DFT results

crystal; space group; system; method; remark; result
tetragonal Fe6Co intermetallic; I4/mmm, tetragonal; (110) surface plane, 9.9 Å film; DFT (PBEsol); -; "D(E) averaged from about 0.2 eV below to about 0.2 eV above E_F 1.018 states/eV per atom; spin polarisation of the electronic states near the Fermi level 6.84 %; maximum local spin moment 2.729 μ_B"
orthorhombic Ru3GaAl2 intermetallic; Cmmm, orthorhombic; (010) surface plane, 19.0 Å film; HSE03; -; D(E) averaged from about 0.2 eV below to about 0.2 eV above E_F 0.701 states/eV per atom
monoclinic MoVSe2Te2; Pm, monoclinic; free-standing 2D crystal, 3 layers; r²SCAN+rVV10; -; "D(E) averaged from about 0.2 eV below to about 0.2 eV above E_F 0.357 states/eV per atom; spin polarisation of the electronic states near the Fermi level -46.81 %; maximum local spin moment 1.083 μ_B"
Sc3Ta2NbC6 (scandium tantalum niobium carbide); -; (010) surface slab, about 14 Å thick ({11-20} on the underlying hexagonal axes), with Hf for the outermost Sc; DFT (PBEsol); -; D(E) averaged from about 0.2 eV below to about 0.2 eV above E_F 0.301 states/eV per atom
RuRh intermetallic; -; (10-11) surface slab, about 9 Å thick ({20-21} on the underlying hexagonal axes); hybrid DFT (HSE06); -; D(E) averaged from about 0.2 eV below to about 0.2 eV above E_F 0.904 states/eV per atom
hexagonal Pt2SnBi intermetallic; P-6m2, hexagonal; (11-20) surface plane, 8.5 Å film; AM05; doubtful; D(E) averaged from about 0.2 eV below to about 0.2 eV above E_F 0.519 states/eV per atom
orthorhombic V2Pt intermetallic; Fmmm, orthorhombic; (001) surface plane, 17.6 Å film; DFT (LDA); -; D(E) averaged from about 0.2 eV below to about 0.2 eV above E_F 1.376 states/eV per atom
hexagonal Zr4RuAlC2 (zirconium ruthenium aluminum carbide); P-6m2, hexagonal; -; DFT (PBEsol); -; "D(E) averaged from about 0.2 eV below to about 0.2 eV above E_F 0.616 states/eV per atom; Hill shear modulus 85.48 GPa; E_VRH 216.3 GPa; c11 276.0 GPa; c12 76.53 GPa; c13 104.2 GPa"
orthorhombic La6ZnIn5 intermetallic; Cmmm, orthorhombic; (100) surface plane, 8.2 Å film; hybrid DFT (HSE06); -; D(E) averaged from about 0.2 eV below to about 0.2 eV above E_F 0.751 states/eV per atom
Zr4AgZn; P4/mmm; (110) surface, 4.6 Å film; hybrid DFT (HSE06); -; D(E) averaged from about 0.2 eV below to about 0.2 eV above E_F 0.971 states/eV per atom
tetragonal SrMgIn3 intermetallic; I-4m2, tetragonal; (100) surface plane, 9.3 Å film; optB86b-vdW; doubtful; D(E) averaged from about 0.2 eV below to about 0.2 eV above E_F 0.506 states/eV per atom
Pt2Sn5 intermetallic; -; (10-11) surface slab, about 8 Å thick, with Ge for the outermost Sn; DFT (PBEsol); doubtful; D(E) averaged from about 0.2 eV below to about 0.2 eV above E_F 0.466 states/eV per atom
monoclinic TiMo2NbC4 (titanium molybdenum niobium carbide); C2/m, monoclinic; -; vdW-DF3-opt2; -; D(E) averaged from about 0.2 eV below to about 0.2 eV above E_F 0.277 states/eV per atom
tetragonal YAu2 intermetallic; I4/mmm, tetragonal; (001) surface plane, 4.5 Å film; vdW-DF3-opt2; -; D(E) averaged from about 0.2 eV below to about 0.2 eV above E_F 0.682 states/eV per atom
CaLaSi2; Cmcm; (001) surface, 9.8 Å film; GAM; -; D(E) averaged from about 0.2 eV below to about 0.2 eV above E_F 0.634 states/eV per atom
Hf8Si; I4/mmm; -; DFT (r2SCAN); -; D(E) averaged from about 0.2 eV below to about 0.2 eV above E_F 0.889 states/eV per atom
trigonal ZrNb2WN4 (zirconium niobium tungsten nitride); P3m1, trigonal; (11-20) surface plane, 7.4 Å film; DFT (r2SCAN); -; D(E) averaged from about 0.2 eV below to about 0.2 eV above E_F 0.392 states/eV per atom
tetragonal Zr2TiNbN4 (zirconium titanium niobium nitride); P4mm, tetragonal; (110) surface plane, 6.7 Å film; vdW-DF3-opt2; doubtful; D(E) averaged from about 0.2 eV below to about 0.2 eV above E_F 0.478 states/eV per atom
tetragonal Pd2CuIn intermetallic; I4/mmm, tetragonal; (100) surface plane, 8.1 Å film; hybrid DFT (HSE06); -; D(E) averaged from about 0.2 eV below to about 0.2 eV above E_F 0.321 states/eV per atom
tetragonal TaNbCrRu intermetallic; P4mm, tetragonal; (110) surface plane, 6.6 Å film; DFT (r2SCAN); -; "D(E) averaged from about 0.2 eV below to about 0.2 eV above E_F 0.617 states/eV per atom; spin polarisation of the electronic states near the Fermi level -19.27 %; maximum local spin moment 2.865 μ_B"
Ta2Mn; I4/mmm; -; MS-B86bl; -; "D(E) averaged from about 0.2 eV below to about 0.2 eV above E_F 0.368 states/eV per atom; Fermi-surface average of v_F 6.491 10⁵ m/s"
trigonal Zr3TiAs4 (zirconium titanium arsenide); P3m1, trigonal; (11-20) surface plane, 7.5 Å film; DFT (LDA); -; D(E) averaged from about 0.2 eV below to about 0.2 eV above E_F 0.686 states/eV per atom
tetragonal Hf2CuIn intermetallic; I4/mmm, tetragonal; (100) surface plane, 6.6 Å film; DFT (PBEsol); -; D(E) averaged from about 0.2 eV below to about 0.2 eV above E_F 1.187 states/eV per atom
orthorhombic NiSbAs (110) surface; Pmn21, orthorhombic; 8.9 Å film; SCAN+rVV10; -; D(E) averaged from about 0.2 eV below to about 0.2 eV above E_F 0.220 states/eV per atom